Calculated properties

Crystal  Symmetry  System  Theory  Remark  Result
free-standing HfO2 slab (parent phase: polar orthorhombic Pca21, orientation: (010), cation layers: 6)  -  polar axis c, 2×1 cell, bare, doped with 2 Al for Hf and 1 O vacancy per 53 Å² cell, dopants in the second cation layer at the face with the higher vacuum level before doping  r2SCAN on r2SCAN+rVV10 geometries  the same calculation in r2SCAN+rVV10 missed its lab check; the doped film is only metastable with the dopants in the middle  dopant site energy relative to the mid-film position (negative = more stable) -0.155 eV per Al
amorphous SiO2 with 4.1 OH per nm²  -  Sb atom (in C2H6NSb; bonded to N, and to 2 O of the surface) of the adsorbed product of the step O-H* + O-Sb(NMe2)2* → (O)2Sb(NMe2)* + HNMe2 (earlier: Sb(NMe2)3 binds at O-H and loses NMe2 as HNMe2), coverage 0.69 per nm²  r2SCAN ΔSCF on r2SCAN+rVV10 geometries  its lab check passed, but had no case like this; one small patch, and a learned potential made the glass; the surface is metastable, as it has a lower form; its calibration, in a metal, may not carry over; the product may have lower forms; less sure, as electrons probably drifted into a level that the hole pulls down  Sb 3d5/2 core ionization energy (relative to the vacuum level of the surface with no adsorbate, calibrated using one experimental peak) 535.96 eV
reaction Rh(EtCp)(cod)* + O* → Rh(cyclo[CH2CH2CHCHCH2CHCHCH])(EtCp)* + OH* on Rh(111)  -  cod: 1,5-cyclooctadiene  harmonic transition-state theory on r2SCAN+rVV10//rev-vdW-DF2  the same calculation in rev-vdW-DF2 missed its lab check on barriers; an adsorbate's ring lies on the surface, and has nearly left its metal; the slab's lower magnetic state isn't used  log10 of the reverse rate constant in s⁻¹ at 300 °C, per site at unit coverages -13.6
single Co atom adsorbed at a close-packed step of Mo(110)  -  -  transition-state theory on RPBE with r2SCAN+rVV10's prefactor  the same calculation in r2SCAN+rVV10 missed its lab check on barriers; functionals disagree on its spin  hopping rate per path for step descent at 25 °C 0.0099 s⁻¹; hopping rate per path for step descent at 100 °C 8.0 s⁻¹; hopping rate per path for step descent at 250 °C 17000 s⁻¹; hopping rate per path for step descent at 400 °C 1.2e+06 s⁻¹
fluorosilicate glass (SiOF) with 7% F (modelled as Si36F8O68)  -  reaction Si-F + H2S → Si-SH + HF of one molecule with one Si-F bond, at one 1.58 Å bond picked for a low transition state and for a low product, with the attacked Si bonded to 1 F and 3 O, and the leaving F to 1 Si  r2SCAN on r2SCAN+rVV10 geometries  the same calculation in r2SCAN+rVV10 missed its lab check on reaction energies; the glass is a bond-switching model  reaction energy E_rxn (w.r.t. the isolated molecule and bare glass, by-product outgassed, negative if downhill) 0.94 eV
reaction Ta((CH3)3CN)(N(CH3)2)2(NH2)* → Ta((CH3)3CN)(N(CH3)2)2(NH)* + H* on N-terminated ε-TaN(10-11)  -  -  rev-vdW-DF2  -  net charge on the adsorbate at the saddle point (Bader partitioning) -0.60 e; zero-point energy correction to the forward activation energy -0.18 eV
bare Pd(111) surface  -  ordered monolayer of the thiol C12H26S (R-SH → RS* + ½ H2, R = dodecyl), 4.36 molecules per nm², 2 per cell  rev-vdW-DF2  this kind of calculation missed its lab check; r2SCAN+rVV10's magnetism here may be an artefact; such changes were mostly too negative  work function difference (coated minus uncoated) -1.68 eV
Ge  Fd-3m  fluorine interstitial at the Lomer edge dislocation, Burgers vector 1/2⟨110⟩, line along ⟨110⟩, glide plane (001), core structure: 5/7 ring, one defect per 16.1 Å of line  r²SCAN  the crystal between the cell's cores is strongly sheared  d_NN(F), bulk, q = +1 1.90 Å; Löwdin atomic charge on F in the bulk (q = +1) -0.44 e
amorphous gallium zinc oxide with an atomic Ga:Zn ratio of 1:2  -  O atom (bonded to 1 Ga and 2 Zn; 2.87 Å from the defect) at an O vacancy holding two H (charge 0; as two H on metals; the missing O was bonded to 2 Ga and 1 Zn; nearest metals Zn at 1.7 Å, Ga at 2.3 Å, Ga at 2.3 Å, Zn at 3.4 Å and Ga at 3.4 Å)  r²SCAN  such values missed their lab check; a learned potential made the glass  electric quadrupole coupling constant C_Q of the O-17 nucleus 5.48 MHz; asymmetry parameter η of the electric field gradient tensor 0.55
PH3 on a Si(100)-(2×1) slab whose dimer atoms each carry one Br  -  coverage 0.85 per nm², intact  r2SCAN+rVV10  -  surface distortion energy 0.00 eV; deformation energy of the adsorbate 0.00 eV; interaction energy between the deformed adsorbate and the deformed surface -0.17 eV; change in nonlocal dispersion energy on adsorption -0.10 eV; adsorption ΔZPE 0.02 eV; ω_max of the adsorbate (harmonic) 2408 1/cm
gaseous RhCp(C2H4)(CO)  -  name: carbonyl(cyclopentadienyl)(ethylene)rhodium  binary-encounter-Bethe (BEB) theory on G0W0 levels//ωB97X-D3(BJ)  not checked against measurements  rate coefficient for ionization by electron impact (Maxwell–Boltzmann distribution, k_BT_e = 2 eV) 1.4e-15 m³/s; rate coefficient for ionization by electron impact (Maxwell–Boltzmann distribution, k_BT_e = 3 eV) 8.4e-15 m³/s; rate coefficient for ionization by electron impact (Maxwell–Boltzmann distribution, k_BT_e = 5 eV) 4.5e-14 m³/s; rate coefficient for ionization by electron impact (Maxwell–Boltzmann distribution, k_BT_e = 10 eV) 2.1e-13 m³/s
Si-terminated C49-TiSi2(021) with one Ti atom 1.0 Å below the surface replaced by Sn  -  axes a < c < b, Sn relaxes off the site  rev-vdW-DF2  the real surface would probably be partly covered by its own adatoms; metastable, as the impurity lies lower away from the site  perpendicular height of tin measured from the outermost atoms of the clean surface 1.09 Å; Δr(Sn) relative to the lattice site 2.14 Å; distance between Sn and the closest Si atom 2.77 Å; Bader charge on Sn 0.42 e; largest atomic displacement in the host lattice 0.21 Å
antipolar orthorhombic (Pbca) HfO2 with Mg on 6.25% of the cation sites and Ta on 12.5% of the cation sites  -  stress-free, one quasi-random Hf26Ta4Mg2O64 cell  LDA  not checked against measurements  total energy relative to the ferroelectric orthorhombic phase (Pca21) -13.1 meV per formula unit
aqueous-phase scission of the Si-O linkage by HF2⁻ in the Si(CH3)F2-OSiH3 cluster representing an organosilicate low-κ dielectric  -  3 further explicit waters, etchant at 1 mol/L, associative path  r2SCAN-D4/SMD//B3LYP-D4  this method missed its lab check  Gibbs free energy of association of the separated reactants into the reactant complex at 25 °C 25.0 kJ/mol; ΔG‡(TS1) vs. separated reactants (Si–F formation, 25 °C) 39.6 kJ/mol; G(first intermediate, adduct) − G(separated reactants) at 25 °C 19.0 kJ/mol; ΔG(IM2) relative to isolated reactants (adduct, T = 25 °C) 31.1 kJ/mol; G_rel of the product complex (25 °C, reference: infinitely separated reactants) 7.2 kJ/mol
the aqueous cleavage of the Si-Cl bond of Si(SiH3)3-Cl (a cluster model of silicon after a halogen's etch) by acid hydrolysis with H3O⁺  -  2 further explicit waters, etchant at 1 mol/L, associative path  r2SCAN-D4/SMD//B3LYP-D4  this method missed its lab check; no saddle was found, so a constrained structure stands in for it; probably too high, as the hydronium must stay beside the bond  ΔG‡(TS1) vs. separated reactants (Si–O formation, 25 °C) 82.4 kJ/mol; G(TS2) − G(separated reactants) for Si–Cl bond breaking with H transfer at 25 °C 79.6 kJ/mol
gaseous In(dmae)  -  name: (2-dimethylaminoethoxo)indium  binary-encounter-Bethe (BEB) theory on G0W0 levels//ωB97X-D3(BJ)  not checked against measurements  rate coefficient for ionization by electron impact (Maxwell–Boltzmann distribution, k_BT_e = 2 eV) 9e-16 m³/s; rate coefficient for ionization by electron impact (Maxwell–Boltzmann distribution, k_BT_e = 3 eV) 5.6e-15 m³/s; rate coefficient for ionization by electron impact (Maxwell–Boltzmann distribution, k_BT_e = 5 eV) 3.1e-14 m³/s; rate coefficient for ionization by electron impact (Maxwell–Boltzmann distribution, k_BT_e = 10 eV) 1.4e-13 m³/s